Calculated properties

Compound, System, Theory, Remark, Result
bare TiN(100) surface, "reaction RuO4 → RuO3* + O* at a full inhibitor layer of 1-hexyne (bound by BuCCH → C6H9* + ½ H2; 5.6 per nm²), less one molecule per cell,, 1.78 nm² cell", optB88-vdW//r2SCAN+rVV10, "not checked against measurements; a surface atom is drawn up, over an unknown barrier; its electronic state is in doubt; other bonds change too; the inhibitors move aside, over an unknown barrier", energy change of reaction from isolated reactants to adsorbed products -5.69 eV
"amorphous HfO2 with 6.7 OH per nm², carrying the product of O-H* + Ru(C6H6)(chd) → O-Ru(C6H6)(chd·H)*", "H2 adsorbed, 1.19 nm² cell", ωB97M-V//r2SCAN+rVV10, not checked against measurements; one patch of a glass that a learned potential made, "adsorption energy of the intact molecule, negative when bound -0.14 eV"
"OH-terminated α-cristobalite SiO₂(101) (single silanols, 4.9 OH/nm²)", "reaction Ru(tmm)(CO)3 → Ru(tmm)(CO)2* + CO (Ru(tmm)(CO)3 = tricarbonyl(trimethylenemethane)ruthenium) at a full inhibitor layer of (dimethylamino)trimethylsilane (bound by SiMe3(NMe2) + H* → SiC3H9* + C2H7N; 2.5 per nm²), 1.63 nm² cell, gas at 10 Pa", transition-state theory on optB88-vdW//r2SCAN+rVV10, not checked against measurements; with estimated vibrations, "log10 of the net turnover frequency in s⁻¹ at 150 °C, neglecting competing reactions -23.5; log10 of the net turnover frequency in s⁻¹ at 250 °C, neglecting competing reactions -19.1; log10 of the net turnover frequency in s⁻¹ at 350 °C, neglecting competing reactions -16.0"